Computed values

| Formula | Symmetry | Theory | Result |
|---|---|---|---|
| ZrAg2SeS2 | C2/m, No. 12 | r2SCAN | mean Bader atomic volume of silver 21.1 Å³; mean Bader atomic volume of zirconium 13.2 Å³; mean Bader atomic volume of selenium 26.5 Å³; mean Bader atomic volume of sulfur 27.9 Å³ |
| Pb2ReF8 | P-1 | r2SCAN+rVV10 | electron effective mass along an axis tilted 23 degrees from [111] 11 m₀; electron effective mass along an axis tilted 3 degrees from [10−1] 24 m₀ |